formula & symmetry & theory & shear modulus [GPa] & Young's modulus [GPa] \\
\hline
orthorhombic CeInSb2 & C2221 & r2SCAN+rVV10 & 33 & 82 \\
Sr3Au2 & R-3 & DFT-r2SCAN & 12 & 31 \\